W₃TiHf₂(10-10) surface (P6₃/mmc) | DFT (r2SCAN) | surface formation energy 2.76 J m⁻²
PdBa₂O₃(001) surface (Immm) | r2SCAN+rVV10 | surface formation energy 0.65 J m⁻²
Pd20Sn13 (C2), (001) surface | DFT (r2SCAN) | surface formation energy 1.08 J m⁻²
CsPt4Si4 (I4/m), (100) surface | DFT (r2SCAN) | surface formation energy 0.81 J m⁻²
IrMnB(010) surface (Cmcm) | DFT (r2SCAN) | surface formation energy 2.75 J m⁻²
PdCs₈I₆(100) surface (Fm-3m) | r2SCAN+rVV10 (remark: may be polar) | surface formation energy 0.20 J m⁻²
CuMgSm(20-21) surface (P-62m) | DFT (r2SCAN) | surface formation energy 1.08 J m⁻²
Zr₂Se₃(001) surface (C2/m) | DFT (r2SCAN) | surface formation energy 0.56 J m⁻²
Ga₂₃Si₂As₁₂P₁₁(11-20) surface (P3m1) | DFT (r2SCAN) | surface formation energy 0.81 J m⁻²
Al₂Os₂FeTi(0001) surface (P-3m1) | DFT (r2SCAN) | surface formation energy 2.27 J m⁻²
alpha-tin tungstate(010) surface | DFT (r2SCAN) (remark: may be polar) | surface formation energy 1.99 J m⁻²
NbTaTi₂C₄(001) surface (I-4m2) | DFT (r2SCAN) | surface formation energy 1.68 J m⁻²
copper germanium telluride (Cu₂GeTe₃) (Imm2), (010) slab | DFT (r2SCAN) | surface formation energy 0.33 J m⁻²
TiCaTeO₆(10-1) surface (P2₁/c) | DFT (r2SCAN) | surface formation energy 0.91 J m⁻²
Fe3ZnC (R-3m), (10-11) surface | DFT (r2SCAN) | surface formation energy 1.95 J m⁻²
VCu₂RbS₄(010) surface (Ama2) | DFT (r2SCAN) | surface formation energy 0.15 J m⁻²
CaSrNaSiO₄F(110) surface (Ima2) | DFT (r2SCAN) | surface formation energy 0.84 J m⁻²
Cd₂Tl₆Br₃Cl₇(10-3) surface (Pm) | r2SCAN+rVV10 | surface formation energy 0.26 J m⁻²
LiCuZnTe2 (P-4m2), (101) surface | DFT (r2SCAN) | surface formation energy 0.32 J m⁻²
GaInN₂(100) surface (Pmc2₁) | DFT (r2SCAN) | surface formation energy 1.63 J m⁻²
PtSiSb (Pbca), (001) surface | DFT (r2SCAN) | surface formation energy 0.99 J m⁻²
AuZr(001) surface (P4/mmm) | DFT (r2SCAN) | surface formation energy 1.12 J m⁻²
HfSeS(0001) surface (P-3m1) | DFT (r2SCAN) | surface formation energy 0.04 J m⁻²
Hf2Ru5Ga2 (P3m1), (10-10) surface | DFT (r2SCAN) | surface formation energy 2.44 J m⁻²
Sn₃NiY(111) surface (Cmmm), spin polarisation off | DFT (r2SCAN) | surface formation energy 0.88 J m⁻²
CdBiO₂Br(101) surface (P4mm) | r2SCAN+rVV10 | surface formation energy 0.59 J m⁻²
ThCr2Si2-type Ir₂SmSi₂(001) surface | DFT (r2SCAN) | surface formation energy 1.63 J m⁻²
ZnMo₃(211) surface (Pm-3n) | DFT (r2SCAN) | surface formation energy 2.77 J m⁻²
AcSBr(301) surface (Pnma) | r2SCAN+rVV10 | surface formation energy 0.65 J m⁻²
Sn₂Zn₅Si₃N₁₀(312) surface (I-4) | r2SCAN+rVV10 (remark: may be polar) | surface formation energy 2.58 J m⁻²
Ag₂Y₅Sb(102) surface (I4/mcm) | r2SCAN+rVV10 | surface formation energy 1.22 J m⁻²
thorium pyrophosphate (ThP₂O₇) (Pca2₁), (100) slab | DFT (r2SCAN) | surface formation energy 0.61 J m⁻²